First-principles data

rhombohedral magnesium nitride (space group R-3c), +1% axial strain in the [0001] direction by r2SCAN meta-GGA => volume per atom 12.0 Å^3/atom
LiSc2TaO6 (space group R3), +0.75% biaxial strain in the (0001) plane by r2SCAN meta-GGA => volume per atom 11.6 Å^3/atom
hexagonal Y3Sc3PtSi2 (space group P-62m) by vdW-DF3-opt2 => volume per atom 22.2 Å^3/atom
orthorhombic YCuAg (space group Cmcm) by PET-OMat-S (machine-learned potential) => volume per atom 20.0 Å^3/atom